Calculated properties

Mn2Co2RhPtAl2 (space group No. 115) / r²SCAN / sizes of spin moments (with spin-orbit coupling, Mn) 3.46 μB / sizes of spin moments (with spin-orbit coupling, Co) 1.30 μB / sizes of spin moments (with spin-orbit coupling, Rh) 0.25 μB / sizes of spin moments (with spin-orbit coupling, Pt) 0.19 μB / net spin moment (with spin-orbit coupling) 9.27 μB per formula unit
VPt9Zn2 (space group No. 123) / r²SCAN / sizes of spin moments (with spin-orbit coupling, V) 1.09 μB
Hf2Mn2In (space group No. 65) / r²SCAN / sizes of spin moments (with spin-orbit coupling, Hf) 0.27 μB / sizes of spin moments (with spin-orbit coupling, Mn) 3.41 μB
Fe4Ni15Sb (space group No. 123) / r²SCAN / sizes of spin moments (with spin-orbit coupling, Fe) 3.21 μB
Bi4MnFe3O12 (space group P1) / r2SCAN+U / sizes of spin moments (with spin-orbit coupling, Mn) 3.25 μB / sizes of spin moments (with spin-orbit coupling, Fe) 3.88 μB / net spin moment (with spin-orbit coupling) 1.00 μB per formula unit
Na3La2PaS6 (space group C2/m) / r²SCAN / sizes of spin moments (with spin-orbit coupling, Pa) 0.96 μB
NpO2(IO3)2 (space group P21/c) / r2SCAN+rVV10 / sizes of spin moments (with spin-orbit coupling, Np) 0.72 μB / net spin moment (with spin-orbit coupling) 0.91 μB per formula unit
BaPbCu2F8 (space group No. 97) / r²SCAN / sizes of spin moments (with spin-orbit coupling, Cu) 0.75 μB